formula; space group; method; remark; highest phonon wavenumber at q = 0 (without LO–TO splitting) [cm⁻¹]
NbLaBa₂O₆; Fm3̄m, #225; DFT (PBEsol); without LO-TO splitting; 802